First-principles data

ScZrTc4 (P63mc, No. 186) by DFT (r2SCAN) => ρ 8.66 g/cm³, formation energy ΔE_cp relative to the most competing phases -10 meV atom⁻¹, cohesive energy of the solid 6.14 eV atom⁻¹, DOS(E_F) 0.97 per eV per atom
LiAu3 (Pm-3m, No. 221) by DFT (PBEsol) => ω_log 8.6 meV, λ × mean-squared phonon energy 49 meV²
CaPb2I6 (P-31m, No. 162) by the Bethe-Salpeter equation (on r2SCAN's bands) => S_1 exciton binding energy (BSE) 0.309 eV, exciton singlet–triplet splitting 135.8 meV
Rb2BaHg2F4 (C2/m) by r2SCAN+rVV10 => formation energy per atom -2.5 eV atom⁻¹